Within r2SCAN+rVV10, HCOOH on 1 ML H-capped Si(110) (one H atop each top Si) (coverage 0.80 per nm², intact) (remark: at best metastable, as a reacted form is lower in r2SCAN+rVV10) is found to have a deformation energy of the surface of 0.01 eV, a deformation energy of the adsorbate of 0.00 eV, an interaction energy of the deformed adsorbate and surface of -0.23 eV, a nonlocal dispersion term of the adsorption energy of -0.11 eV, a zero-point energy change on adsorption of 0.02 eV and a highest harmonic wavenumber of the adsorbate of 3592 cm-1.